DFT (r2SCAN) run on InSn5 (No. 2) finished: elastic stiffness constant C24 = -15.3 GPa, elastic stiffness constant C25 = 0.7 GPa, elastic stiffness constant C26 = 1.0 GPa, elastic stiffness constant C34 = -10.6 GPa, elastic stiffness constant C35 = 1.3 GPa, elastic stiffness constant C36 = 0.8 GPa
DFT (r2SCAN) run on La2IrAuC (P4/mmm) finished: elastic stiffness constant C11 = 170 GPa, elastic stiffness constant C12 = 53.4 GPa, elastic stiffness constant C13 = 49.9 GPa, elastic stiffness constant C33 = 383 GPa, elastic stiffness constant C44 = 21.3 GPa, elastic stiffness constant C66 = 31.6 GPa
r2SCAN+rVV10 run on Y6MnAs2 (P-62m) finished: elastic stiffness constant C11 = 120 GPa, elastic stiffness constant C12 = 42.7 GPa, elastic stiffness constant C13 = 40.3 GPa, elastic stiffness constant C33 = 89.7 GPa, elastic stiffness constant C44 = 49.7 GPa
r2SCAN+rVV10 run on plumboselite (Pb3O2(SeO3)) (Cmc21) finished: elastic stiffness constant C44 = 15.5 GPa, elastic stiffness constant C55 = 17.9 GPa, elastic stiffness constant C66 = 25.8 GPa